First-principles data

## gas-phase dissociation Cu(acac)(C2Me2) → Cu(acac) + MeC≡CMe, C2Me2: 2-butyne, acac: acetylacetonato
r2SCAN-D4//ωB97X-D3(BJ) results
remark: not checked against measurements
bond dissociation energy D_0: 2.03 eV

## freestanding (111)-oriented cubic fluorite CeO2 (Fm-3m) film 5 cation layers thick, HCl adsorbed on both faces, 3 per 51 Å² on each
r2SCAN+rVV10 results
remark: not checked against measurements
average metal–H2O bond length of surface μ_1-H2O: 2.52 angstrom
average Bader charge of surface H2O bonded to 1 cation: 0.01 e

## the aqueous oxidation of the Si-C bond of Si(OH)F2-CH3 (a cluster model of a low-k organosilicate) by H2O2, 3 further explicit waters, etchant at 1 mol/L, multistep oxidation
ωB97M-V/C-PCM//B3LYP-D4 results
remark: this method missed its lab check; the change with temperature is unreliable; probably too high, as this functional overestimates saddles with a long O-O bond
log10 of the per-bond transition state theory rate in s⁻¹ at 80 °C in 1 M etchant: -10.4

## an N dangling bond (backed by three Ga) near the interface of SiO2 on the polar faces of GaN, 0.9 Å into the GaN from interface 2, the N face, (000-1), of GaN against SiO2, total charge 0, reaction: N-H + H′2 → N-H′ + HH′
r2SCAN + harmonic transition-state theory results
remark: one path at one site in one model; only H's modes are counted; no tunnelling; not checked against measurements
kf,H/kf,D at 125 °C: 2.3
kf,H/kf,D at 400 °C: 2.3
ratio of reverse rate constants for H and D, kr(H)/kr(D), at 125 °C: 2.3
ratio of reverse rate constants for H and D, kr(H)/kr(D), at 400 °C: 2.3

## amorphous In-Zn mixed oxide with a molar In-to-Zn ratio of 1:1, In atom (bonded to 6 O; 3.83 Å from the defect) at an O vacancy with one H 2.3 Å away (charge -1; as H on metal; the missing O was bonded to 1 In and 3 Zn; the metals nearest to the vacant site are In at 1.5 Å, Zn at 1.7 Å, Zn at 1.9 Å, Zn at 2.4 Å and Zn at 3.4 Å)
LAK on r2SCAN geometries results
remark: such values missed their lab check, which had only other elements; a learned potential made the glass; it may ionize in a larger cell; metals trap two of the electrons, and in HSE06 such forms are almost never as stable as charge +1
quadrupole coupling constant C_Q of ¹¹⁵In: 190 MHz

## o-hafnium(IV) oxide (Pca21), substitutional nitrogen impurity at the oxygen site (NO), 4-fold Hf-coordinated O site, mean distance 2.18 Å, total magnetic moment 1 μB for q = 0 and 0 μB for q = -1, metastable configuration for q = 0
DD-r2SCAN results
remark: from an extrapolated curve; such barriers missed their lab check, and real ones can be far lower
classical barrier for hole capture at charge state -1 (configuration-coordinate diagram): 0.18 eV

## Zr dissolved interstitially in a-SiCN:H with 39% H, averaged over the lowest-energy site in each cell
HSE06 on r2SCAN geometries results
remark: not checked against measurements; the glass is a bond-switching model
charge-state transition level (+3/+2) referenced to the VBM: 0.12 eV
charge-state transition level (+2/+1) referenced to the VBM: 1.27 eV
charge-state transition level (+1/0) referenced to the VBM: 1.83 eV

## Si(100)-(2×1):Cl with Cl–Si–Si–Cl dimers, C atom (in C4H11O3P; bonded to 3 H and C) of reacted BuPO3H2 (bonded to the surface, from which Cl came loose), surface coverage 0.42 nm⁻²
r2SCAN ΔSCF on r2SCAN+rVV10 geometries results
remark: not checked against measurements; other products may be lower
core-level C 1s binding-energy shift (relative to C bonded to 3 H and C in gaseous BuPO3H2): -0.40 eV
initial-state part of the C 1s shift (relative to C bonded to 3 H and C in gaseous BuPO3H2): 0.62 eV
final-state (screening) part of the C 1s shift (relative to C bonded to 3 H and C in gaseous BuPO3H2): -1.02 eV

## amorphous InGaZnO_x (In/Ga/Zn molar ratio 1/4/1), Ga atom (bonded to 5 O; to 4 O without the defect; 2.41 Å from the defect) at interstitial H (charge -1; as a hydroxyl; nearest metals Ga at 2.4 Å, Ga at 2.4 Å, Ga at 2.5 Å, In at 2.6 Å and Ga at 2.8 Å)
HSE06 on r2SCAN geometries results
remark: such values missed their lab check; a learned potential made the glass; metals trap two of the electrons, and in HSE06 such forms are almost never as stable as charge +1; includes a lasting rearrangement of the glass
C_Q (e²qQ/h) of ⁷¹Ga: 17.7 MHz

## amorphous In-Zn mixed oxide with a molar In-to-Zn ratio of 5:1, O atom (neighbours In at 2.10 Å (which has 5 O), In at 2.11 Å (6 O), In at 2.19 Å (6 O); 2.38 Å from the defect) at interstitial H (charge -1; as H on metal; nearest metals In at 1.8 Å, In at 2.1 Å, In at 2.8 Å, In at 3.1 Å and In at 3.2 Å)
HSE06 on r2SCAN geometries results
remark: such values missed their lab check; a learned potential made the glass; usually not the lowest form at this charge
NQCC C_Q for ¹⁷O: 4.19 MHz
asymmetry parameter of the nuclear quadrupole interaction: 0.68

## diffusion of the pair of substitutional Al and a vacancy on Si sites in bulk tetragonal MoSi2
RPBE results
remark: the same calculation in r2SCAN missed its lab check
migration energy: 0.56 eV

## Mo atom inserted into amorphous Ta3N5, in charge state +4, EF = (E_VBM + E_CBM)/2, averaged over the most favourable site per cell
PBEsol on r2SCAN geometries results
remark: not checked against measurements; a learned potential made the glass
solution energy relative to bulk Mo: -2.56 eV
insertion energy relative to an isolated Mo atom: -9.68 eV